[DFT-PBEsol] Ti3Mo3CN2 [P31m]: bulk elastic modulus = 242 GPa
[DFT-PBEsol] Sr2Pd2Ag [Immm]: bulk elastic modulus = 63 GPa
[PET-OMat-S (machine-learned potential)] AuBaN [C2/c, No. 15]: bulk elastic modulus = 41 GPa
[DFT-r2SCAN] AgCa2LiP2 [P-6m2, No. 187]: bulk elastic modulus = 61 GPa
[DFT (LDA)] COSe [R3m, No. 160]: bulk elastic modulus = 12 GPa
[MACE-MPA-0 (machine-learned potential)] NiCuCo4W2 [P4/nmm, No. 129]: bulk elastic modulus = 256 GPa
[r2SCAN+rVV10] SnSb4Se7 [P-3m1]: bulk elastic modulus = 38 GPa
[DFT-r2SCAN] SrMg2Au2Al2 [R-3m]: bulk elastic modulus = 59 GPa
[DFT-PBEsol] CsCN [Cc, No. 9], under an applied pressure of 0.5 GPa: bulk elastic modulus = 15 GPa
[DFT-PBEsol] ZnCd2Se2Te [P3m1, No. 156]: bulk elastic modulus = 52 GPa
[DFT-HSE06] AlSc3 [Pm-3m, No. 221]: bulk elastic modulus = 66 GPa
[rVV10] CdPtSn [F-43m]: bulk elastic modulus = 82 GPa
[DFT-PBEsol] Zr3SiP [Cmcm, No. 63]: bulk elastic modulus = 127 GPa
[DFT-PBEsol] Pd8Mo [I4/mmm, No. 139]: bulk elastic modulus = 218 GPa
[PET-MAD-S 1.6 (machine-learned potential)] PtRu2W [Amm2, No. 38]: bulk elastic modulus = 281 GPa
[DFT-r2SCAN] CuLi7 [Cmmm, No. 65], constrained to the Ag7Cu lattice: bulk elastic modulus = 22 GPa
[PET-OMAD-S (machine-learned potential)] Lu3HfN4 [Cmmm]: bulk elastic modulus = 217 GPa
[PET-OMat-S (machine-learned potential)] Fe3Ta2Zr [P4/mmm, No. 123]: bulk elastic modulus = 185 GPa
[PET-OMAD-S+D3(BJ) (machine-learned potential)] Al4InN4As [I-4, No. 82]: bulk elastic modulus = 154 GPa
[AM05] Pd7Ge [Fm-3m, No. 225]: bulk elastic modulus = 206 GPa
[MACE-MPA-0 (machine-learned potential)] Zn3Pd5 [Cmmm, No. 65]: bulk elastic modulus = 136 GPa
[MACE-MPA-0 (machine-learned potential)] Pd3Si [Pm-3m, No. 221], constrained to the Ni3Si lattice: bulk elastic modulus = 801 GPa
[PET-OMat-S (machine-learned potential)] Zn2TlRbSb2 [P-3m1, No. 164]: bulk elastic modulus = 23 GPa
[PET-OMat-S (machine-learned potential)] MoAg2MgSe4 [I-4, No. 82] (remark: not the ground state): bulk elastic modulus = 49 GPa
[DFT-r2SCAN] LaCaNaBr6 [P3, No. 143], constrained to the NaPbLaBr6 lattice: bulk elastic modulus = 30 GPa
[PET-OMat-S (machine-learned potential)] CoNi3Si2 [P-6m2]: bulk elastic modulus = 209 GPa
[DFT-PBEsol] LuY2Mg3N3O3 [C2/m, No. 12]: bulk elastic modulus = 160 GPa
[Stillinger-Weber (force field)] Hg2Zn6SeSTe6 [Cm]: bulk elastic modulus = 54 GPa
[SevenNet-l3i5 (machine-learned potential)] InFe2Y2 [Cmmm, No. 65]: bulk elastic modulus = 72 GPa
[DFT-PBEsol] Sb6TeO12 [R-3]: bulk elastic modulus = 32 GPa
[MACE-MPA-0 (machine-learned potential)] CoMo [Pnma, No. 62]: bulk elastic modulus = 230 GPa
[PET-MAD-S 1.6 (machine-learned potential)] ZrW2C2 [Immm]: bulk elastic modulus = 235 GPa